Simulation summary

| Compound | Symmetry | Case | Theory | Remark | Result |
|---|---|---|---|---|---|
| Ni₆SiV | P4/mmm, no. 123 | Pt_Ni center (next to 8 Ni and 4 Si), doped with 8.33% platinum | WC | doubtful: the average over energy may be far from the value at the Fermi level itself, and can even change the other way | average DOS within approximately ±0.4 eV of the Fermi level 0.854 states/eV per atom |
| A15 SnV₃ | Pm3̄n, no. 223 | Rh_Sn center, doped with 25% rhodium | r²SCAN+D3(BJ)-ATM | - | average DOS within approximately ±0.4 eV of the Fermi level 1.172 states/eV per atom |
| Pd₁₂Sn₃W | P4/mmm, no. 123 | neutral W_Pd center (site 1 of 5), 32-site supercell | r²SCAN+D3(BJ)-ATM | - | average DOS within approximately ±0.4 eV of the Fermi level 0.498 states/eV per atom |
| MnNa₂Se₄Zr | P2/m, no. 10 | neutral V_Na center (site 1 of 2), 32-site supercell | DFT (PBEsol) | not the ground state | average DOS within approximately ±0.4 eV of the Fermi level 0.237 states/eV per atom; DOS spin polarization near EF 63.65 %; total spin magnetic moment of the cell 18.97 μ_B; highest spin magnetic moment among all atomic sites 4.161 μ_B |
| Au₄Si | C222₁, no. 20 | Ge_Si center, on 1 of 6 sublattice sites | r2SCAN meta-GGA | - | average DOS within approximately ±0.4 eV of the Fermi level 0.142 states/eV per atom |
| Al₃Co₃Ga | R3̄m, no. 166 | neutral Al_Ga center, 28-site supercell | HSE12s | - | average DOS within approximately ±0.4 eV of the Fermi level 0.204 states/eV per atom; DOS spin polarization near EF 11.03 %; total spin magnetic moment of the cell 16.64 μ_B; highest spin magnetic moment among all atomic sites 1.565 μ_B |
| GeIrTi | P6̄m2, no. 187 | neutral Cᵢ center, 36-site supercell | HSEsol | - | average DOS within approximately ±0.4 eV of the Fermi level 0.430 states/eV per atom |
| Co2Pd9Au | P4/mmm | - | r2SCAN meta-GGA | - | average DOS within approximately ±0.4 eV of the Fermi level 0.899 states/eV per atom; DOS spin polarization near EF -38.57 %; highest spin magnetic moment among all atomic sites 2.282 μ_B |
| Co₅NiPd₂ | R3m, no. 160 | - | DFT (PBEsol) | doubtful | average DOS within approximately ±0.4 eV of the Fermi level 1.111 states/eV per atom; DOS spin polarization near EF -62.27 % |
| CuGe₂Sc₂ | C2/m, no. 12 | Mn_Sc center (15-fold site), on 1 of 12 sublattice sites | r2SCAN meta-GGA | - | average DOS within approximately ±0.4 eV of the Fermi level 0.456 states/eV per atom; DOS spin polarization near EF -1.84 %; total spin magnetic moment of the cell 1.623 μ_B; highest spin magnetic moment among all atomic sites 4.088 μ_B |
| Ti4V3C3N4 | R3m | Mn substituting for V (site 3 of 3), 16.7% Mn | r2SCAN meta-GGA | doubtful: the cells may be in different spin or electronic states, so their differences needn't come from the stated change | average DOS within approximately ±0.4 eV of the Fermi level 0.463 states/eV per atom; DOS spin polarization near EF 30.49 %; total spin magnetic moment of the cell 8.444 μ_B |
| Ag₂Al₉Ti | P4/mmm, no. 123 | Ga_Al center (site 4 of 4), doped with 5.56% gallium | r2SCAN meta-GGA | - | average DOS within approximately ±0.4 eV of the Fermi level 0.382 states/eV per atom |
| HfNbO₈Ti₂ | Immm, no. 71 | - | r2SCAN meta-GGA | - | average DOS within approximately ±0.4 eV of the Fermi level 0.286 states/eV per atom; DOS spin polarization near EF 63.20 %; highest spin magnetic moment among all atomic sites 0.299 μ_B |
| CuIrRhSi | F4̄3m, no. 216 | - | HSE06 hybrid DFT | - | average DOS within approximately ±0.4 eV of the Fermi level 0.239 states/eV per atom |
| Mo5Cr4 | I4/mmm | neutral Mo vacancy (8-fold site), 27-atom cell | HSE06 hybrid DFT | - | average DOS within approximately ±0.4 eV of the Fermi level 0.552 states/eV per atom |
| MgNi2AsO6 | R3 | Ag substituting for Ni (site 2 of 2), 1 in 8 | r2SCAN meta-GGA | - | average DOS within approximately ±0.4 eV of the Fermi level 0.181 states/eV per atom; DOS spin polarization near EF 76.25 %; total spin magnetic moment of the cell 9 μ_B; highest spin magnetic moment among all atomic sites 1.529 μ_B |